Relaxed structures from a DFT study of Cd on Ti's site in SrTiO3 (I4/mcm)

They can include metastable forms and reference structures, such as a clean host or a free molecule. Learned potentials proposed many of the starting structures, and made any amorphous part.

A periodic cell (CdO78Sr26Ti25, charge -2), relaxed in HSE06:
130
Lattice="11.0356 -5.5178 0 8.2767 8.2767 3.913 -2.7588 2.759 11.7386" pbc="T T T"
Ti 11.018 -5.502 0.033
O 8.296 -2.87 1.92
Sr 2.745 0.023 1.949
O 5.624 0.139 1.886
O 11.119 0.104 1.93
O 2.797 2.672 1.913
Sr 11.039 -2.741 1.985
Sr 8.287 -0.003 1.974
Sr 5.534 2.759 1.979
O 4.148 -1.285 3.658
O 6.883 -1.438 3.796
O 12.414 -1.445 3.819
O 9.647 -1.31 3.794
O 6.902 4.056 3.801
O 12.388 4.068 3.786
O 4.135 4.204 3.805
O 9.649 4.21 3.75
O 15.151 4.215 3.796
O 9.776 -4.053 3.941
Ti 8.266 -2.755 3.941
Ti 5.494 -0.018 3.929
Ti 11.04 0.022 3.94
O 1.507 1.325 3.941
O 9.789 1.443 3.928
O 4.263 1.453 3.917
Ti 2.747 2.758 3.936
Ti 8.26 2.76 3.936
Ti 13.786 2.782 3.904
Ti 5.505 5.53 3.934
Ti 11.012 5.523 3.924
O 7.035 6.816 3.942
O 7.031 1.322 3.959
O 9.774 6.977 3.99
O 12.51 1.297 4.074
O 15.329 1.421 4.054
O 8.324 -2.619 5.824
O 5.524 -0.114 5.791
O 11.041 -0.123 5.843
O 2.833 2.855 5.818
O 8.386 2.883 5.805
O 5.617 5.372 5.834
O 11.081 5.372 5.787
O 8.294 8.427 5.813
Sr 11.003 -2.754 5.864
Sr 2.746 0.042 5.881
Sr 8.283 0.007 5.871
Sr 13.8 0.009 5.876
Sr 11.042 2.75 5.869
Sr 5.503 2.757 5.857
Sr 16.544 2.782 5.888
O 13.868 2.895 5.889
Sr 8.268 5.511 5.86
Sr 13.806 5.517 5.864
O 6.878 1.507 7.6
O 9.617 6.852 7.616
O 4.089 1.304 7.73
O 9.647 1.305 7.73
O 15.181 1.292 7.689
O 12.394 1.481 7.719
O 1.284 1.592 7.7
O 6.886 6.988 7.703
Ti 8.263 -2.778 7.849
O 7.133 -1.214 7.846
Ti 11.025 -0.027 7.839
Ti 2.725 2.749 7.846
Ti 8.25 2.748 7.848
Ti 13.77 2.768 7.817
O 1.563 4.284 7.837
Ti 5.496 5.505 7.827
Ti 11.013 5.528 7.808
Ti 8.256 8.269 7.841
O 9.842 -1.47 7.885
Ti 5.549 -0.001 7.869
O 4.295 4.068 7.855
O 9.787 4.075 7.888
O 15.311 4.084 7.899
O 7.06 4.228 7.859
O 12.554 4.217 7.883
O 11.128 5.794 9.565
O 8.324 -2.856 9.741
O 11.107 0.096 9.745
O 5.637 0.185 9.748
O 8.233 2.564 9.712
O 13.919 2.594 9.736
O 2.793 2.672 9.727
Sr 8.253 5.531 9.745
O 5.601 5.616 9.73
O 8.318 8.188 9.714
Sr 2.784 0.038 9.816
Sr 8.291 -0.014 9.81
Sr 11.008 2.727 9.753
Sr -0.012 2.764 9.801
Sr 5.502 2.771 9.776
Sr 2.76 5.517 9.766
Sr 13.789 5.513 9.789
Sr 5.512 8.265 9.779
O 12.411 3.839 11.543
O 9.407 4.147 11.494
O 6.851 -1.483 11.612
O 9.625 -1.304 11.628
O 1.317 4.007 11.645
O 4.069 4.254 11.59
O 15.116 4.266 11.641
O 6.807 9.598 11.592
Ti 13.784 2.723 11.729
O 6.769 3.969 11.651
Cd 11.046 5.527 11.725
Ti 5.538 0.036 11.766
Ti 11.035 0.012 11.758
O 7.03 1.228 11.839
O 12.613 1.192 11.785
O 1.523 1.295 11.775
O 9.812 1.445 11.756
O 4.273 1.46 11.753
Ti 2.739 2.778 11.77
Ti 8.259 2.79 11.754
Ti 5.501 5.506 11.76
O 7.066 6.785 11.775
O 4.34 6.98 11.785
O 9.763 7.257 11.834
Ti 8.27 8.263 11.778
O 12.773 6.842 11.854
O 5.568 5.392 13.642
Sr 11.051 2.736 13.713
O 13.845 2.85 13.67
Sr 8.286 5.51 13.707
Sr 13.799 5.493 13.74
Sr 5.517 8.281 13.704
O 8.255 8.464 13.664
O 11.093 5.254 13.864

A periodic cell (CdO78Sr26Ti25, charge -1, net moment 1 μB), relaxed in HSE06:
130
Lattice="11.0356 -5.5178 0 8.2767 8.2767 3.913 -2.7588 2.759 11.7386" pbc="T T T"
Ti 0.009 0.002 0.04
O 8.204 -2.896 1.898
O 5.644 0.141 1.894
O 11.156 0.111 1.918
O 2.776 2.68 1.911
Sr 11.055 -2.766 1.972
Sr 2.751 0.013 1.958
Sr 8.263 0.015 1.964
Sr 5.537 2.76 1.996
O 4.15 -1.28 3.657
O 9.669 4.205 3.746
O 6.891 -1.42 3.827
O 12.416 -1.433 3.823
O 9.652 -1.31 3.752
O 4.144 4.214 3.802
O 9.764 -4.045 3.896
Ti 8.241 -2.784 3.94
Ti 10.981 -0.029 3.895
O 9.771 1.437 3.882
O 4.253 1.457 3.909
Ti 2.748 2.756 3.949
O 6.912 4.078 3.861
O 12.43 4.145 3.871
Ti 5.51 5.538 3.944
Ti 11.024 5.523 3.942
O 7.038 6.838 3.945
O 9.759 6.986 3.946
Ti 5.489 -0.015 3.954
O 1.497 1.342 3.96
O 7.013 1.34 4
O 12.544 1.351 4.002
O 15.346 1.46 3.962
Ti 8.257 2.764 3.96
Ti 13.867 2.877 3.979
O 8.357 -2.626 5.81
O 5.466 -0.13 5.813
O 11.085 -0.037 5.785
O 2.846 2.864 5.818
O 8.43 2.889 5.811
O 13.926 2.893 5.848
O 5.571 5.434 5.831
O 11.011 5.425 5.805
O 8.337 8.408 5.819
Sr 11.019 -2.754 5.869
Sr 2.75 0.033 5.894
Sr 8.274 0.008 5.886
Sr 13.821 0.006 5.881
Sr 5.506 2.773 5.869
Sr 11.026 2.771 5.884
Sr 16.592 2.764 5.902
Sr 8.28 5.519 5.878
Sr 13.793 5.567 5.886
O 6.895 1.493 7.561
O 9.662 1.334 7.745
O 15.181 1.327 7.733
O 12.41 1.489 7.686
O 1.31 1.578 7.699
O 9.627 6.871 7.706
O 6.895 6.99 7.703
Ti 8.277 -2.776 7.84
O 9.827 -1.424 7.841
O 7.087 -1.239 7.818
Ti 11.04 -0.004 7.845
O 4.107 1.34 7.757
Ti 2.732 2.765 7.847
O 7.039 4.227 7.824
O 12.548 4.219 7.812
O 1.545 4.288 7.802
Ti 5.503 5.516 7.846
Ti 11.023 5.525 7.841
Ti 5.546 0.006 7.895
Ti 8.248 2.743 7.858
Ti 13.771 2.761 7.862
O 4.275 4.103 7.856
O 9.776 4.096 7.933
O 15.294 4.094 7.924
Ti 8.266 8.273 7.859
O 11.21 5.76 9.602
O 8.302 -2.816 9.73
O 11.133 0.1 9.726
O 8.168 2.554 9.711
O 13.835 2.643 9.733
O 2.764 2.71 9.727
O 5.625 5.609 9.729
O 8.275 8.23 9.725
Sr 8.31 -0.014 9.801
Sr 2.764 0.104 9.795
O 5.72 0.237 9.751
Sr -0.006 2.77 9.798
Sr 5.504 2.796 9.782
Sr 11.027 2.75 9.792
Sr 2.762 5.516 9.786
Sr 8.255 5.543 9.752
Sr 13.788 5.516 9.817
Sr 5.522 8.267 9.802
O 9.45 4.111 11.41
O 9.644 -1.31 11.614
O 4.095 4.238 11.587
O 15.152 4.246 11.618
O 6.837 9.634 11.629
O 6.862 -1.455 11.651
O 4.236 1.438 11.721
O 9.779 1.422 11.726
Ti 8.281 2.805 11.749
O 12.446 3.899 11.666
O 6.801 4.014 11.683
O 1.338 4.051 11.658
O 4.31 6.971 11.722
Ti 11.037 -0.001 11.765
Ti 5.578 0.063 11.757
O 12.583 1.235 11.799
O 1.489 1.349 11.797
Ti 13.794 2.724 11.774
Ti 2.742 2.783 11.78
Ti 5.5 5.511 11.77
Cd 11.041 5.524 11.792
O 7.031 6.828 11.792
O 9.742 7.222 11.801
Ti 8.272 8.272 11.79
O 6.991 1.262 11.895
O 12.707 6.89 11.996
O 5.509 5.429 13.646
Sr 11.062 2.662 13.705
O 13.921 2.813 13.672
Sr 8.243 5.529 13.733
Sr 13.897 5.487 13.735
Sr 5.535 8.275 13.714
O 8.296 8.458 13.67
O 10.706 5.074 13.938
O 12.39 6.936 15.349

A periodic cell (CdO78Sr26Ti25), relaxed in HSE06:
130
Lattice="11.0356 -5.5178 0 8.2767 8.2767 3.913 -2.7588 2.759 11.7386" pbc="T T T"
O 8.188 -2.484 1.738
Sr 11.136 -2.628 1.854
O 5.552 -0.088 1.904
Sr 2.797 0.004 1.945
O 11.048 -0.03 1.883
O 2.733 2.911 1.918
Sr 8.263 0.02 1.953
Sr 5.489 2.75 1.958
O 10.038 -4.586 2.781
O 12.33 1.534 3.745
O 9.566 1.332 3.822
O 4.043 1.386 3.755
O 15.097 1.359 3.795
O 6.808 1.541 3.815
O 6.826 7.027 3.813
Cd 8.339 -2.797 3.857
O 9.978 -1.457 3.945
O 4.171 -1.38 3.94
O 12.6 -1.187 3.94
Ti 11.078 -0.025 3.947
O 1.304 1.504 3.898
Ti 2.744 2.728 3.942
Ti 8.262 2.717 3.932
Ti 13.748 2.722 3.918
O 9.731 4.132 3.944
O 15.214 4.12 3.895
O 6.995 4.279 3.938
Ti 5.516 5.461 3.918
O 9.558 6.931 3.929
Ti 5.511 -0.012 3.956
O 4.261 4.1 3.954
O 12.478 4.264 3.995
Ti 11.034 5.487 3.979
O 6.893 -1.155 4.084
Sr 16.369 2.635 5.74
O 5.418 0.218 5.841
O 11.07 0.154 5.833
O 13.739 2.619 5.798
O 2.792 2.719 5.842
O 8.285 2.722 5.82
O 5.531 5.637 5.839
O 11.033 5.661 5.849
Sr 2.817 0.021 5.92
Sr 8.303 0.039 5.894
Sr 13.815 -0.036 5.904
Sr 11.042 2.741 5.886
Sr 5.516 2.769 5.89
Sr 8.259 5.476 5.863
Sr 13.818 5.496 5.871
O 8.166 8.327 5.942
O 8.456 -3.075 5.98
Sr 11.115 -2.689 5.959
O 6.889 -1.38 7.616
O 15.109 3.998 7.634
Ti 8.309 -2.798 7.746
O 9.635 -1.324 7.732
O 12.386 4.132 7.712
O 1.361 4.167 7.721
O 4.153 4.155 7.747
O 6.882 4.155 7.724
O 9.634 4.221 7.712
Ti 5.533 -0.037 7.823
O 1.399 1.4 7.846
O 6.929 1.398 7.827
O 9.666 1.442 7.848
Ti 8.282 2.754 7.847
Ti 11.064 0.003 7.859
O 15.15 1.342 7.865
O 4.135 1.425 7.918
O 12.395 1.377 7.893
Ti 2.777 2.733 7.877
Ti 13.822 2.727 7.857
Ti 5.518 5.485 7.859
Ti 11.081 5.458 7.856
O 9.705 6.988 7.923
O 6.937 6.905 7.952
Ti 8.351 8.18 7.999
O 5.569 -0.094 9.683
O 2.705 2.935 9.741
O 8.29 2.903 9.716
O 11.076 5.433 9.729
O 8.254 -2.581 9.785
O 11.029 -0.071 9.755
Sr 2.752 -0.014 9.783
Sr 8.285 0.034 9.751
Sr 5.511 2.75 9.77
Sr 11.038 2.743 9.805
Sr 0.013 2.782 9.805
O 13.797 2.874 9.757
O 5.513 5.448 9.758
Sr 2.747 5.513 9.804
Sr 8.263 5.466 9.829
Sr 13.792 5.504 9.79
O 8.114 8.553 9.756
Sr 5.452 8.172 9.857
O 4.065 1.394 11.495
Ti 8.224 -2.737 11.578
O 9.627 1.408 11.617
O 12.389 1.448 11.647
O 1.314 1.488 11.649
O 6.883 1.48 11.564
O 9.635 6.937 11.565
O 12.414 6.941 11.615
Ti 5.518 -0.031 11.719
Ti 8.26 2.744 11.742
O 9.682 4.175 11.726
Ti 11.004 5.519 11.749
O 4.112 6.9 11.651
O 6.885 6.968 11.655
O 9.695 -1.367 11.799
O 6.953 -1.269 11.768
Ti 11.047 -0.026 11.764
Ti 2.759 2.706 11.753
Ti 13.775 2.756 11.77
O 4.18 4.14 11.779
O 15.19 4.139 11.834
O 1.411 4.229 11.798
O 6.929 4.219 11.759
O 12.438 4.195 11.779
Ti 5.494 5.484 11.772
Ti 8.244 8.284 11.831
O 6.941 9.702 11.99
O 11.003 5.667 13.623
O 13.787 2.684 13.668
Sr 11.035 2.769 13.686
Sr 8.239 5.503 13.689
Sr 13.748 5.503 13.66
O 5.531 5.636 13.659
O 8.326 8.187 13.69
Sr 5.495 8.259 13.708

A periodic cell (CdO78Sr26Ti25, charge +1, net moment 1 μB), relaxed in HSE06:
130
Lattice="11.0356 -5.5178 0 8.2767 8.2767 3.913 -2.7588 2.759 11.7386" pbc="T T T"
Sr 11.157 -2.658 1.815
O 8.221 -2.532 1.759
O 5.529 -0.163 1.902
O 10.996 -0.073 1.872
Sr 2.825 -0.018 1.935
Sr 8.254 0.037 1.895
Sr 5.526 2.743 1.945
O 2.708 2.805 1.912
O 10.082 -4.631 2.77
O 9.543 1.206 3.822
O 15.141 1.342 3.783
O 4.101 1.366 3.757
O 6.823 1.414 3.797
O 12.371 1.368 3.754
O 6.841 6.866 3.822
Cd 8.394 -2.827 3.858
O 10.217 -1.668 3.936
O 4.105 -1.399 3.939
O 12.421 -1.368 3.934
O 1.378 1.316 3.906
Ti 2.836 2.664 3.938
Ti 8.245 2.767 3.943
Ti 13.777 2.771 3.931
O 4.065 4.117 3.934
O 6.887 4.115 3.939
O 9.648 4.055 3.938
O 15.13 4.096 3.931
Ti 5.509 5.525 3.913
O 9.569 6.862 3.928
Ti 5.586 -0.022 3.954
Ti 11.032 0.084 3.956
O 12.393 4.114 3.985
Ti 11.046 5.515 3.979
O 6.871 -1.275 4.081
Sr 16.399 2.622 5.738
O 5.426 0.143 5.839
O 11.021 0.116 5.838
O 2.777 2.631 5.841
O 8.258 2.638 5.815
O 13.739 2.565 5.8
O 5.484 5.556 5.823
O 11.009 5.574 5.844
Sr 2.842 -0.011 5.935
Sr 13.818 -0.05 5.903
Sr 8.275 0.05 5.935
Sr 5.539 2.763 5.894
Sr 11.057 2.764 5.911
Sr 8.27 5.466 5.874
Sr 13.847 5.493 5.868
O 8.143 8.224 5.929
O 8.439 -3.086 5.97
Sr 11.149 -2.742 5.989
O 6.908 -1.417 7.642
Ti 8.329 -2.774 7.744
O 15.192 3.896 7.655
O 1.384 4.139 7.716
O 6.901 4.125 7.714
O 9.666 4.088 7.703
O 12.443 4.127 7.706
O 9.656 -1.43 7.758
Ti 5.552 -0.009 7.842
O 6.864 1.351 7.843
O 4.159 4.036 7.751
Ti 11.075 0.007 7.863
O 15.083 1.231 7.853
O 1.336 1.342 7.855
O 4.084 1.311 7.912
O 9.605 1.329 7.858
O 12.342 1.368 7.885
Ti 13.843 2.706 7.859
Ti 2.821 2.752 7.87
Ti 8.324 2.774 7.86
Ti 5.561 5.515 7.866
Ti 11.133 5.467 7.869
O 9.626 6.831 7.919
O 6.85 6.873 7.918
Ti 8.416 8.176 7.99
O 5.517 -0.177 9.693
Sr 8.308 0.023 9.75
O 2.683 2.846 9.741
O 8.277 2.847 9.713
O 5.484 5.392 9.747
O 11.06 5.356 9.729
O 8.093 8.462 9.747
O 8.225 -2.684 9.778
O 11.021 -0.126 9.753
Sr 2.765 -0.009 9.793
Sr 11.057 2.732 9.821
Sr 0.035 2.767 9.797
Sr 5.543 2.752 9.774
O 13.785 2.809 9.754
Sr 2.774 5.488 9.807
Sr 8.284 5.454 9.835
Sr 13.823 5.495 9.799
Sr 5.471 8.17 9.869
O 6.903 1.348 11.533
O 4.094 1.362 11.517
Ti 8.264 -2.726 11.576
O 9.647 1.367 11.625
O 6.889 6.844 11.648
O 12.419 6.822 11.608
O 9.646 6.883 11.572
Ti 5.563 0.004 11.718
O 1.321 1.347 11.651
O 12.403 1.321 11.651
O 6.86 4.099 11.73
O 9.624 4.128 11.732
O 4.13 6.859 11.655
O 6.863 -1.419 11.758
O 9.617 -1.428 11.763
Ti 11.089 -0.011 11.756
Ti 2.8 2.729 11.752
Ti 8.297 2.764 11.758
Ti 13.805 2.772 11.776
O 1.344 4.099 11.789
O 4.104 4.1 11.772
O 12.383 4.074 11.79
O 15.133 4.097 11.813
Ti 5.537 5.516 11.766
Ti 11.033 5.536 11.756
Ti 8.273 8.299 11.839
O 6.883 9.591 11.963
O 10.987 5.602 13.632
O 13.77 2.604 13.666
Sr 11.049 2.757 13.684
Sr 8.265 5.509 13.69
Sr 13.767 5.508 13.664
O 5.518 5.55 13.654
O 8.289 8.114 13.689
Sr 5.503 8.25 13.721

A periodic cell (CdO78Sr26Ti25), relaxed in HSE06:
130
Lattice="11.0356 -5.5178 0 8.2767 8.2767 3.913 -2.7588 2.759 11.7386" pbc="T T T"
O 8.166 -2.516 1.741
Sr 11.146 -2.648 1.858
O 5.529 -0.159 1.902
O 11.025 -0.086 1.882
Sr 2.814 -0.007 1.94
Sr 8.29 0.001 1.948
O 2.701 2.855 1.917
Sr 5.529 2.729 1.96
O 10.041 -4.612 2.78
O 4.072 1.376 3.739
O 12.365 1.441 3.732
O 9.603 1.339 3.813
O 15.116 1.349 3.778
O 6.842 1.41 3.801
O 6.834 6.908 3.809
Cd 8.334 -2.848 3.856
O 4.061 -1.369 3.947
O 12.522 -1.297 3.947
O 1.33 1.371 3.903
Ti 2.808 2.733 3.94
Ti 8.312 2.712 3.936
Ti 13.765 2.7 3.923
O 9.646 4.114 3.945
O 15.14 4.111 3.912
O 6.915 4.166 3.949
Ti 5.553 5.466 3.916
O 9.56 6.91 3.917
O 9.89 -1.425 3.969
Ti 5.544 -0.012 3.954
Ti 11.078 -0.049 3.951
O 4.179 4.083 3.954
O 12.401 4.167 4.012
Ti 11.066 5.492 3.98
O 6.777 -1.309 4.098
Sr 16.389 2.611 5.721
O 11.063 0.129 5.838
O 5.4 0.182 5.838
O 8.255 2.648 5.817
O 13.73 2.56 5.804
O 2.769 2.651 5.838
O 5.49 5.588 5.832
O 10.99 5.618 5.849
Sr 11.14 -2.707 5.934
Sr 13.831 -0.067 5.886
Sr 2.834 0.004 5.922
Sr 8.315 -0.002 5.871
Sr 11.063 2.726 5.882
Sr 5.552 2.758 5.882
Sr 8.285 5.455 5.864
Sr 13.839 5.478 5.863
O 8.118 8.25 5.942
O 8.411 -3.121 5.985
O 6.9 -1.391 7.616
O 15.183 3.869 7.635
Ti 8.339 -2.808 7.748
O 9.655 -1.426 7.721
O 4.162 4.04 7.741
O 6.902 4.146 7.711
O 9.662 4.095 7.694
O 1.377 4.161 7.708
O 12.441 4.15 7.695
Ti 5.567 -0.031 7.826
O 1.311 1.376 7.845
O 6.848 1.379 7.842
Ti 8.323 2.752 7.845
Ti 11.079 -0.013 7.859
O 15.06 1.223 7.876
O 4.058 1.321 7.925
O 9.588 1.33 7.85
O 12.317 1.391 7.91
Ti 2.824 2.739 7.872
Ti 13.832 2.689 7.857
Ti 5.563 5.504 7.863
Ti 11.121 5.464 7.859
O 6.83 6.894 7.94
O 9.602 6.857 7.937
Ti 8.391 8.193 7.996
O 5.528 -0.165 9.682
O 2.666 2.882 9.738
O 8.268 2.861 9.713
O 11.046 5.356 9.725
O 8.064 8.507 9.75
O 8.219 -2.62 9.784
O 11.002 -0.135 9.753
Sr 2.769 -0.029 9.791
Sr 8.296 0.018 9.752
Sr 5.541 2.735 9.772
Sr 11.051 2.73 9.818
Sr 0.032 2.754 9.796
O 13.776 2.84 9.757
O 5.483 5.382 9.755
Sr 8.284 5.448 9.832
Sr 2.769 5.48 9.813
Sr 13.805 5.487 9.804
Sr 5.462 8.151 9.862
O 4.079 1.381 11.488
O 6.898 1.377 11.549
O 9.631 6.917 11.549
Ti 8.262 -2.733 11.579
O 12.386 1.347 11.637
O 1.314 1.385 11.645
O 9.635 1.387 11.615
O 12.411 6.84 11.593
O 4.11 6.878 11.645
O 6.875 6.862 11.642
Ti 5.538 -0.038 11.719
Ti 8.292 2.733 11.747
O 9.61 4.153 11.734
O 6.864 -1.385 11.778
O 9.61 -1.39 11.799
Ti 11.081 -0.025 11.759
Ti 2.803 2.712 11.755
Ti 13.81 2.75 11.777
O 1.34 4.13 11.806
O 4.101 4.117 11.781
O 6.856 4.118 11.764
O 12.366 4.1 11.796
O 15.114 4.118 11.842
Ti 5.539 5.49 11.77
Ti 11.038 5.512 11.752
Ti 8.283 8.284 11.83
O 6.862 9.605 11.999
O 10.977 5.641 13.62
O 13.76 2.611 13.667
Sr 11.047 2.743 13.701
Sr 8.271 5.48 13.695
Sr 13.76 5.493 13.671
O 5.499 5.587 13.656
O 8.298 8.122 13.685
Sr 5.516 8.232 13.729

A periodic cell (CdO78Sr26Ti25), relaxed in HSE06:
130
Lattice="11.0356 -5.5178 0 8.2767 8.2767 3.913 -2.7588 2.759 11.7386" pbc="T T T"
O 8.196 -2.902 1.891
O 11.136 0.042 1.91
O 5.636 0.122 1.891
O 2.776 2.682 1.902
Sr 11.057 -2.781 1.959
Sr 2.757 0.008 1.961
Sr 8.249 0.022 1.956
Sr 5.541 2.753 1.998
O 4.151 -1.28 3.68
O 6.894 -1.42 3.834
O 12.421 -1.433 3.833
O 9.647 -1.32 3.777
O 9.769 1.43 3.835
O 12.606 1.389 3.772
O 4.15 4.215 3.818
O 9.683 4.195 3.76
O 12.481 4.155 3.848
O 9.763 -4.058 3.9
Ti 8.231 -2.8 3.939
Ti 10.948 -0.06 3.862
O 4.254 1.456 3.903
O 15.343 1.487 3.869
O 6.918 4.086 3.931
Ti 5.511 5.543 3.933
Ti 11.027 5.529 3.935
O 7.037 6.849 3.925
O 9.754 6.975 3.948
Ti 5.49 -0.008 3.964
O 1.498 1.339 3.955
O 7.01 1.341 3.989
Ti 2.747 2.745 3.954
Ti 8.252 2.766 3.967
Ti 13.939 2.941 4.025
Ti 8.294 8.271 3.952
O 11.152 0.055 5.738
O 8.344 -2.646 5.807
O 5.466 -0.121 5.819
O 2.847 2.844 5.817
O 8.453 2.855 5.812
O 13.96 2.879 5.828
O 11.029 5.437 5.796
O 5.534 5.51 5.827
O 8.339 8.39 5.823
Sr 11.037 -2.759 5.872
Sr 2.761 0.015 5.907
Sr 8.27 0.007 5.891
Sr 13.834 -0.008 5.886
Sr 5.511 2.779 5.875
Sr 11.016 2.783 5.891
Sr 16.637 2.752 5.918
Sr 8.288 5.516 5.873
Sr 13.785 5.609 5.902
O 6.916 1.478 7.568
O 1.347 1.532 7.711
O 12.432 1.486 7.695
O 9.643 6.87 7.72
O 6.908 6.982 7.727
Ti 8.292 -2.775 7.826
O 9.814 -1.393 7.78
O 7.06 -1.266 7.812
Ti 11.049 0.008 7.827
O 4.132 1.366 7.766
O 9.681 1.35 7.76
O 15.181 1.352 7.796
Ti 2.745 2.77 7.842
O 4.258 4.124 7.829
O 7.023 4.218 7.778
O 12.548 4.218 7.76
O 1.526 4.266 7.767
Ti 5.507 5.523 7.845
Ti 11.031 5.521 7.843
Ti 5.546 0.009 7.904
Ti 8.25 2.745 7.851
Ti 13.769 2.77 7.896
O 9.772 4.104 7.917
O 15.285 4.093 7.922
Ti 8.283 8.266 7.866
O 11.231 5.71 9.616
O 8.328 -2.798 9.72
O 11.141 0.075 9.709
O 5.745 0.243 9.748
O 8.165 2.598 9.711
O 2.767 2.739 9.719
O 5.639 5.567 9.725
O 8.313 8.221 9.738
Sr 8.322 -0.004 9.789
Sr 2.759 0.152 9.783
O 13.757 2.728 9.755
Sr -0.004 2.772 9.784
Sr 5.51 2.803 9.779
Sr 11.02 2.751 9.801
Sr 2.757 5.517 9.787
Sr 8.259 5.521 9.756
Sr 13.807 5.528 9.819
Sr 5.542 8.265 9.806
O 9.483 4.099 11.458
O 9.659 -1.327 11.615
O 4.106 4.222 11.595
O 15.176 4.223 11.631
O 6.871 9.661 11.621
O 6.881 -1.441 11.66
Ti 11.038 -0.028 11.746
Ti 5.597 0.072 11.749
O 4.224 1.426 11.709
O 9.76 1.397 11.693
O 6.822 4.046 11.716
O 1.352 4.069 11.658
Ti 5.48 5.515 11.749
O 4.269 6.952 11.651
O 12.556 1.264 11.784
O 1.478 1.364 11.775
Ti 13.799 2.727 11.792
Ti 2.746 2.78 11.777
Ti 8.288 2.8 11.758
Cd 11.044 5.515 11.812
O 6.983 6.87 11.764
Ti 8.278 8.275 11.788
O 6.975 1.279 11.882
O 12.461 3.941 11.869
O 9.698 7.141 11.891
O 12.662 6.922 12.021
O 5.475 5.481 13.639
Sr 11.101 2.534 13.653
O 13.983 2.73 13.685
Sr 13.96 5.489 13.705
Sr 8.114 5.569 13.67
Sr 5.543 8.276 13.71
O 8.266 8.46 13.671
O 10.333 4.729 14.26
O 12.412 6.932 15.263

A periodic cell (CdO78Sr26Ti25, charge -1, net moment 1 μB), relaxed in HSE06:
130
Lattice="11.0356 -5.5178 0 8.2767 8.2767 3.913 -2.7588 2.759 11.7386" pbc="T T T"
O 8.219 -2.813 1.922
O 5.645 0.034 1.882
O 11.15 0.017 1.938
O 2.714 2.713 1.911
Sr 11.078 -2.725 1.98
Sr 2.765 0.037 1.95
Sr 8.295 0.011 1.986
Sr 5.556 2.78 1.983
O 4.12 -1.307 3.708
O 9.737 -4.086 3.827
O 9.609 -1.349 3.809
O 4.235 1.428 3.828
O 4.084 4.182 3.802
O 9.602 4.188 3.801
O 15.113 4.206 3.819
Ti 8.314 -2.711 3.927
O 6.858 -1.469 3.891
O 12.374 -1.481 3.914
Ti 5.535 0.021 3.922
O 1.459 1.293 3.94
O 7.002 1.294 3.914
O 9.759 1.413 3.855
O 15.292 1.417 3.871
Ti 2.798 2.82 3.925
Ti 8.287 2.796 3.944
Ti 13.81 2.836 3.91
O 6.86 4.024 3.923
Ti 5.551 5.579 3.92
Ti 11.043 5.554 3.929
O 7 6.78 3.948
O 9.758 6.972 3.851
Ti 11.078 0.049 3.951
O 12.346 4.052 3.999
O 12.488 1.259 4.06
O 8.371 -2.746 5.827
O 10.959 -0.095 5.849
O 5.492 -0.035 5.789
Sr 2.833 0.067 5.779
O 2.873 2.752 5.817
O 8.403 2.763 5.813
O 5.474 5.443 5.831
O 10.956 5.496 5.796
O 8.35 8.312 5.811
Sr 11.05 -2.728 5.859
Sr 8.301 0.044 5.857
Sr 13.835 0.045 5.881
O 13.93 2.739 5.886
Sr 5.554 2.785 5.859
Sr 11.054 2.783 5.887
Sr 16.579 2.809 5.863
Sr 8.296 5.548 5.859
Sr 13.822 5.551 5.861
O 1.297 1.436 7.717
O 12.381 1.387 7.726
O 6.883 1.484 7.655
O 7.027 4.203 7.747
O 12.516 4.17 7.719
O 6.846 6.944 7.685
O 7.139 -1.23 7.76
Ti 11.048 0.03 7.84
O 4.1 1.285 7.803
O 9.633 1.267 7.825
O 15.151 1.268 7.836
Ti 2.846 2.823 7.842
Ti 8.259 2.775 7.846
Ti 13.82 2.816 7.802
O 9.763 4.05 7.845
O 1.496 4.136 7.751
Ti 5.553 5.588 7.823
Ti 11.033 5.555 7.8
O 9.593 6.83 7.771
Ti 8.293 -2.685 7.85
O 9.815 -1.53 7.88
Ti 5.539 0.019 7.863
O 4.252 4.035 7.851
O 15.262 4.047 7.88
Ti 8.302 8.329 7.854
O 11.184 5.604 9.584
O 8.225 -2.81 9.738
O 11.141 -0.007 9.746
O 2.746 2.703 9.729
O 8.198 2.664 9.725
O 13.769 2.685 9.745
O 5.655 5.511 9.729
Sr 8.262 5.531 9.688
O 8.163 8.23 9.708
Sr 8.313 0.038 9.797
Sr 2.794 0.068 9.815
O 5.668 0.092 9.756
Sr 0.02 2.789 9.803
Sr 5.533 2.778 9.78
Sr 11.058 2.8 9.759
Sr 2.777 5.564 9.76
Sr 13.824 5.556 9.761
Sr 5.503 8.321 9.755
O 9.575 -1.304 11.632
O 9.348 4.242 11.565
O 15.079 4.248 11.639
O 4.035 4.259 11.609
O 6.814 -1.512 11.712
O 1.499 1.266 11.745
O 4.274 1.457 11.678
O 9.832 1.48 11.67
Ti 13.826 2.801 11.734
O 6.721 3.916 11.746
O 1.289 3.973 11.725
Cd 11.038 5.582 11.73
O 4.368 6.984 11.663
O 9.92 7.503 11.66
O 6.799 9.527 11.724
Ti 8.309 -2.687 11.764
Ti 5.566 0.063 11.764
Ti 11.088 0.075 11.754
O 7.042 1.205 11.82
O 12.613 1.153 11.772
Ti 2.756 2.806 11.759
Ti 8.27 2.825 11.763
O 12.354 3.811 11.758
Ti 5.509 5.509 11.752
O 7.154 6.687 11.753
O 12.811 6.812 11.811
Ti 8.171 8.265 11.776
O 5.503 5.475 13.637
O 13.929 2.725 13.676
Sr 11.061 2.801 13.728
Sr 13.837 5.534 13.722
Sr 5.511 8.308 13.73
O 8.308 8.276 13.667
Sr 8.269 5.51 13.771
O 10.874 5.426 13.856
